DFT results

* MnCo2As in Fm-3m, (100) surface: r2SCAN work function 4.86 eV
* (110)-oriented L12 triiron aluminide surface in Pm-3m: r2SCAN work function 4.17 eV
* (10-3)-oriented V8MoGe surface in P2/m: r2SCAN work function 4.60 eV
* (103)-oriented Fe2CuBe2Al surface in P4/mmm: r2SCAN work function 4.93 eV
* (11-28)-oriented Y2PdAs2 surface in P6_3/mmc: r2SCAN work function 3.59 eV
* (130)-oriented V4BeC4 surface in I4/m: PBEsol work function 4.34 eV
* (211)-oriented Fe2CoNi surface in Fm-3m: r2SCAN work function 4.29 eV
* (001)-oriented Mn4Pd surface in I4/m: r2SCAN work function 3.85 eV